Calculations on substitutional Ir on the Co site (next to 7 Si) in Co5Ru3Si8 (R3, no. 146) (1 out of 10) with DFT-PBEsol yield a substitution energy of 0.08 eV.

Calculations on substitutional B on the P site (8-fold site) in ZrNiP2 (P4/nmm, no. 129) (1 out of 16) with DFT (LDA) yield a density of states within about 0.4 eV of the Fermi level of 0.592 states/eV per atom.

Calculations on the (11-20) surface of FeCo3Pd2 (P3m1) (3.9 Å film) with DFT (LDA) (remark: doubtful) yield a spin polarisation near the Fermi level of -71.91 %.

With DFT-PBEsol, we obtain for Sc2C (discandium carbide) (P-3m1, no. 164) a density of states within about 0.4 eV of the Fermi level of 0.828 states/eV per atom.

Calculations on substitutional Hg on the B site (site 1 of 5) in MgB7 (magnesium heptaboride) (Imma, no. 74) (1 out of 28) with DFT (r2SCAN) yield a lattice constant a of 6.057 Å, a lattice constant b of 10.71 Å, a lattice constant c of 8.299 Å, a mean distance from the doped site to its 6 nearest neighbours of 2.220 Å and a change in volume per atom of 6.880 %.

With r2SCAN+D3(BJ)-ATM, we obtain for a (0 0 1) slab of ZnMgS2 (Pnma, no. 62) (13.7 Å thick film) an electron affinity of 3.05 eV.

With HSE12s, we obtain for neutral H in an interstitial position in Zn3Pt (Pm-3m, no. 221) (32-atom simulation cell) a density of states within about 0.4 eV of the Fermi level of 0.213 states/eV per atom.

Calculations on a (1 0 0) slab of K2HOCl (P2_1/m, no. 11) (12.1 Å thick film) with TM (remark: doubtful: it includes the strain energy of another functional's geometry) yield a surface energy of 0.25 J/m2.

With HSE12s, we obtain for a (1 0 0) slab of CaBa (P4/nmm, no. 129) (9.3 Å thick film) a work function of 2.51 eV.

Calculations on the (100) surface of FeCo3Pd3 (Imm2) (5.3 Å film) with hybrid DFT (HSE06) yield a density of states within about 0.2 eV of the Fermi level of 0.267 states/eV per atom, a spin polarisation near the Fermi level of -10.53 % and a largest spin moment on one atom of 3.437 μB.

With hybrid DFT (HSE06), we obtain for a (1 0 0) slab of Al7Mg2Ca3 (C2/m, no. 12) (13.8 Å thick film) a density of states within about 0.2 eV of the Fermi level of 0.351 states/eV per atom.

Calculations on a (1 1 0) slab of Ni5Co (P4/mmm, no. 123) (5.2 Å thick film) with r2SCAN+SOC yield a net moment of 0.96 μB/atom.

With DFT (r2SCAN), we obtain for Ca3SrGe2S8 (C2, no. 5) an energy of formation of -1.57 eV/atom.

Calculations on Hg6Te5Se (Pm, no. 6) with DFT (r2SCAN) yield an energy of formation of -0.19 eV/atom.

Calculations on CsRb2Ag3BiSb (R3m) with hybrid DFT (HSE06) yield an energy of formation of -0.38 eV/atom.

Calculations on substitutional Zr on the Hf site in BiHfMg (I4/mmm, no. 139) (1 out of 10) with DFT (LDA) yield a density of states within about 0.4 eV of the Fermi level of 0.451 states/eV per atom.

Calculations on substitutional S on the O site in NbLi8O6 (R-3, no. 148) (x_S = 16.7%) with DFT (r2SCAN) yield a lattice constant c of 16.16 Å, a mean distance from the doped site to its 7 nearest neighbours of 2.370 Å and a change in volume per atom of 15.55 %.

With DFT (r2SCAN), we obtain for substitutional Br on the Te site in Pd5ScTe (P4/mmm, no. 123) (1 out of 4) a lattice constant a of 4.044 Å, a lattice constant c of 7.473 Å, a mean distance from the doped site to its 8 nearest neighbours of 2.743 Å and a change in volume per atom of 0.140 %.

Calculations on Sc2AsSe (R-3m, no. 166) with DFT (LDA) (remark: doubtful: it includes the strain energy of another functional's geometry) yield an energy of formation of -1.62 eV/atom.

Calculations on a (10-10) slab of PdCo5 (P-3m1, no. 164) (8.8 Å thick film) with hybrid DFT (HSE06) (remark: doubtful: the cells may be in different spin or electronic states, so their differences needn't come from the stated change) yield a net moment of 1.71 μB/atom.

With DSH, we obtain for substitutional Bi on the Se site (site 3 of 3) in wurtzite-stannite copper zinc silicon selenide (1 out of 16) (remark: doubtful) a calculated widest gap near the Fermi level of 1.018 eV. Measurements on undoped Cu2ZnSiSe4 (orthorhombic, wurtzite-derived, Pmn21) find a band gap of 2.2 eV.

Calculations on a (0 1 0) slab of CdAuCs2O (P2_1/m, no. 11) (4.9 Å thick film) with hybrid DFT (HSE06) (remark: doubtful: it includes the strain energy of another functional's geometry) yield a surface energy of 0.16 J/m2.

With MACE-MPA-0+D3(BJ) (machine-learned potential), we obtain for Sr3Al2Ge4 (C2/m) a volume of 23.9 Å³/atom.

With DFT-PBEsol, we obtain for ZrAuGa (F-43m) a calculated smallest direct gap of 0.624 eV.

With DFT-PBEsol, we obtain for a (1 0 0) slab of Cu3Ba2Se2O2 (I4/mmm, no. 139) (6.0 Å thick film) a surface energy of 0.76 J/m2.

Calculations on Bi substituting for Hf in HfCl2Br2 (P2/c) (1 in 6) with rVV10 (remark: doubtful) yield a substitution energy of 5.18 eV.

With DFT-PBEsol, we obtain for a (1 1 0) slab of MoV (Fd-3m, no. 227) (10.8 Å thick film) a density of states within about 0.2 eV of the Fermi level of 0.961 states/eV per atom.

With r2SCAN+D3(BJ), we obtain for the (010) surface of Ag2GeS2Te (Imm2) (17.8 Å film) a surface energy of 0.42 J/m2.

With SCAN+rVV10, we obtain for the (100) surface of Rb4KF5 (I4/m) (8.8 Å film) (remark: doubtful: it includes the strain energy of another functional's geometry) a surface energy of 0.35 J/m2.

Calculations on CaO2 (calcium peroxide) (Immm, no. 71) with SCAN+rVV10 yield a calculated band gap of 2.66 eV.

With r2SCAN+D4, we obtain for a (1 0 0) slab of Ca2B2SiO7 (P-42_1m, no. 113) (7.1 Å thick film) an ionization energy of 6.08 eV.

With r2SCAN+SOC, we obtain for a (11-20) slab of GaPtCa (P-6m2, no. 187) (8.6 Å thick film) a work function of 3.75 eV.